First-principles data

Formula  Case  Method  Remark  Result
amorphous HfO₂ with 6.7 OH per 100 Å² of surface  reaction Hf(NMe2)4 → HfC8H24N4(H)* (in which the surface's O-H bond parts, with what it took from the surface in brackets; Hf(NMe2)4 = tetrakis(dimethylamido)hafnium) at a full inhibitor layer of butanethiol (bound by BuSH + OH* → C4H9S* + H2O; 3.3 per nm²), 1.19 nm² cell, gas at 10 Pa  transition-state theory on optB88-vdW//r²SCAN+rVV10  not checked against measurements; one patch of a glass that a learned potential made; the product can fall back, so it assumes a further step that takes 1 s; with estimated vibrations  lg(r_net / s⁻¹) per site, competing pathways excluded, T = 150 °C -0.8; lg(r_net / s⁻¹) per site, competing pathways excluded, T = 250 °C -4.7; lg(r_net / s⁻¹) per site, competing pathways excluded, T = 350 °C -7.2
amorphous SiO2 with 4.1 OH per nm²  reaction O-H* + RuCp2 → O-Ru(C5H5)* + CpH (RuCp2 = bis(cyclopentadienyl)ruthenium) at a full inhibitor layer of acetic acid (bound by AcOH + OH* → C2H3O2* + H2O; 3.4 per nm²), less one molecule per cell,, 1.45 nm² cell, gas at 10 Pa  transition-state theory on HSE06-D3(BJ)//r²SCAN+rVV10  not checked against measurements; one patch of a glass that a learned potential made; the slab has a lower form; with estimated vibrations  lg(r_net / s⁻¹) per site, competing pathways excluded, T = 150 °C -22.4; lg(r_net / s⁻¹) per site, competing pathways excluded, T = 250 °C -18.3; lg(r_net / s⁻¹) per site, competing pathways excluded, T = 350 °C -15.5
bare Mo(110)  reaction [C5H13O2Si]* + Hf(NMe2)4 → NMe2* + [C5H13O2Si]Hf(NMe2)3* (Hf(NMe2)4 = tetrakis(dimethylamido)hafnium) at a full inhibitor layer of trimethoxy(propyl)silane (bound by Si(nPr)(OMe)3 → SiC5H13O2* + CH2O* + ½ H2; 2.0 per nm²), 1.54 nm² cell, gas at 10 Pa  transition-state theory on r²SCAN+rVV10  not checked against measurements; a product has no bond to the surface, and might desorb; an unconfirmed saddle; other bonds change too; with estimated vibrations  lg(r_net / s⁻¹) per site, competing pathways excluded, T = 150 °C -24.0; lg(r_net / s⁻¹) per site, competing pathways excluded, T = 250 °C -20.6; lg(r_net / s⁻¹) per site, competing pathways excluded, T = 350 °C -18.7
bare Ru(0001)  reaction triazole → C2H2N3* + H* (by C-H scission; triazole = 1,2,4-triazole), 1.01 nm² cell, gas at 10 Pa  transition-state theory on optB88-vdW//r²SCAN+rVV10  r2SCAN+rVV10 missed its lab check on sticking probabilities; assumes that the H is carried off  lg(r_net / s⁻¹) per site, competing pathways excluded, T = 150 °C 4.5; lg(r_net / s⁻¹) per site, competing pathways excluded, T = 250 °C 4.4; lg(r_net / s⁻¹) per site, competing pathways excluded, T = 350 °C 4.4; lg(r_net / s⁻¹) per site, competing pathways excluded, T = 450 °C 4.4
amorphous Al₂O₃ with 7.2 OH per 100 Å² of surface  reaction OH* + Hacac → acac* + H2O (Hacac = acetylacetone (enol)), 1.11 nm² cell, gas at 10 Pa  transition-state theory on ωB97M-V//r²SCAN+rVV10  r2SCAN+rVV10 missed its lab check on sticking probabilities; one patch of a glass that a learned potential made; other bonds change too; the slab has a lower form  lg(r_net / s⁻¹) per site, competing pathways excluded, T = 150 °C 3.9; lg(r_net / s⁻¹) per site, competing pathways excluded, T = 250 °C 4.3; lg(r_net / s⁻¹) per site, competing pathways excluded, T = 350 °C 4.1; lg(r_net / s⁻¹) per site, competing pathways excluded, T = 450 °C 3.7
clean (110) surface of tungsten  reaction HfCl4 → HfCl3* + Cl* at a full inhibitor layer of tris(dimethylamino)(methyl)silane (bound by SiMe(NMe2)3 → SiC5H15N2* + C2H6N*; 1.3 per nm²), less one molecule per cell,, 1.48 nm² cell, gas at 10 Pa  transition-state theory on r²SCAN+rVV10  not checked against measurements; the product can fall back, so it assumes a further step that takes 1 s; with estimated vibrations  lg(r_net / s⁻¹) per site, competing pathways excluded, T = 150 °C -3.2; lg(r_net / s⁻¹) per site, competing pathways excluded, T = 250 °C -2.5; lg(r_net / s⁻¹) per site, competing pathways excluded, T = 350 °C -2.0
a-Si₃N₄ with 4.3 F/nm² and 4.3 NH/nm²  reaction N-H* + Ru(tmm)(CO)3 → N-Ru(CO)3(tmm·H)* (Ru(tmm)(CO)3 = tricarbonyl(trimethylenemethane)ruthenium), 1.16 nm² cell, gas at 10 Pa  transition-state theory on rev-vdW-DF2//r²SCAN+rVV10  this method missed its lab check on sticking probabilities; its edge-sharing tetrahedra may be unusually reactive; one patch of a glass that a learned potential made; the product can fall back, so it assumes a further step that takes 1 s; the saddle may be that of another motion; the slab has a lower form  lg(r_net / s⁻¹) per site, competing pathways excluded, T = 150 °C -11.7; lg(r_net / s⁻¹) per site, competing pathways excluded, T = 250 °C -12.0; lg(r_net / s⁻¹) per site, competing pathways excluded, T = 350 °C -12.2; lg(r_net / s⁻¹) per site, competing pathways excluded, T = 450 °C -12.4
bare Cu(111)  reaction [C6H6N]* + RuCp2 → C5H5* + [C6H6N]Ru(C5H5) (RuCp2 = bis(cyclopentadienyl)ruthenium) at a full inhibitor layer of aniline (bound by aniline → C6H6N* + ½ H2; 5.4 per nm²), less one molecule per cell,, 1.48 nm² cell, gas at 10 Pa  transition-state theory on r²SCAN+rVV10  not checked against measurements; a higher saddle may lie on the way; a lower path may exist; an inhibitor lifts off the surface, over an unknown barrier; from a constrained structure, not a true saddle; with estimated vibrations  lg(r_net / s⁻¹) per site, competing pathways excluded, T = 150 °C -40.0; lg(r_net / s⁻¹) per site, competing pathways excluded, T = 250 °C -32.3; lg(r_net / s⁻¹) per site, competing pathways excluded, T = 350 °C -27.1
TiN (100), bare  reaction RuCp2 → C10H9Ru* + H* (by C-H scission, with the H going to the surface's N; RuCp2 = bis(cyclopentadienyl)ruthenium) at a full inhibitor layer of pyridine (bound by pyridine → C5H4N* + ½ H2; 4.5 per nm²), less one molecule per cell,, 1.78 nm² cell, gas at 10 Pa  transition-state theory on rev-vdW-DF2//r²SCAN+rVV10  not checked against measurements; a higher saddle may lie on the way; an unconfirmed saddle; other bonds change too; the inhibitors move aside, over an unknown barrier; the product can fall back, so it assumes a further step that takes 1 s; with estimated vibrations  lg(r_net / s⁻¹) per site, competing pathways excluded, T = 150 °C -30.5; lg(r_net / s⁻¹) per site, competing pathways excluded, T = 250 °C -27.0; lg(r_net / s⁻¹) per site, competing pathways excluded, T = 350 °C -24.6